DFT results

Task: estimate the AM05 result for GaNbO4 (gallium orthoniobate) [Pnc2, #30] (remark: doubtful).
Answer: harmonic mean of the directional hole effective masses 2.190 mₑ

Q: What does MACE-MPA-0 (machine-learned potential) give for Ti4RhCo3 [P4/mmm, #123]?
A: The minimum optical phonon frequency ω_min at the Γ point (imaginary modes negative) is 61.33 cm-1.

Q: What does SOGGA give for Ag2CuSn2 [C2/m, #12]?
A: The N(E) within ~0.2 eV of E_F is 0.335 states/eV per atom.

Q: What does SevenNet-0 (machine-learned potential) give for Pb2KCuS2F2 [P-4m2, #115]?
A: The enthalpy of formation is -1.0 eV/atom.